First-principles data

NbFeIrAl (110) surface (F-43m), t_film = 6.4 Å; GGA-PBEsol (remark: doubtful); net spin moment: 0.1 μB per atom
RbEuSe2 (R-3m); GGA-PBEsol; net spin moment: 1.5 μB per atom
TaWC2, (11-20)-oriented film, approximately 7 Å thick, with Ti on the outermost Ta sites; HSE; net spin moment: 0.1 μB per atom
ZrWCoSi2 (100) surface (I-4m2), t_film = 5.6 Å; BLYP; net spin moment: 0.1 μB per atom
MnRu2RhGa2 (C2/m); AM05 (remark: not the ground state); net spin moment: 0.5 μB per atom
NpI3 (Cmcm), sheet, 3 layers; r²SCAN+D3(BJ); net spin moment: 1.0 μB per atom
Na2MoWIn4F12 (I4/mmm); GGA-PBEsol (remark: doubtful: two programs disagree under PBEsol); net spin moment: 0.1 μB per atom
FeNi6 (10-11) surface (R-3), t_film = 8.2 Å; r²SCAN+rVV10; net spin moment: 1.1 μB per atom
FeCo4Ni8 (C2/m); DFT-LDA; net spin moment: 1.1 μB per atom
KNaSmTaO5 (100) surface (P4/nmm), t_film = 8.5 Å; r²SCAN; net spin moment: 0.6 μB per atom
Ni2AuCu (I-4m2); DFT-LDA; net spin moment: 0.1 μB per atom
Ni3In (10-10) surface (P63/mmc), t_film = 13.7 Å; r²SCAN; net spin moment: 0.2 μB per atom
Fe2PdAl2B2 (Cmmm), (100) surface, 4.3 Å film; HISS; net spin moment: 0.8 μB per atom
Hf4CoZn (P4/mmm); GGA-PBEsol; net spin moment: 0.0 μB per atom
Ni3Cu4 (100) surface (C2/m), t_film = 16.1 Å; r²SCAN; net spin moment: 0.2 μB per atom
Sr2GdO4 (Pbam); r²SCAN; net spin moment: 0.9 μB per atom